Calculated properties

crystal; case; functional; remark; mean length of the stretching bonds [Å]
α-cristobalite SiO2(101) with a single-silanol density of 4.9 nm⁻²; band of the antisymmetric C-H stretch of CH2 bonded to C and N (one mode per cell) at the reacting site after the step O-H* + Hf(NEt2)4 → O-Hf(NEt2)3* + HNEt2, 1.6 nm² per periodic cell; DFT-PBEsol; the product may have lower forms; 1.106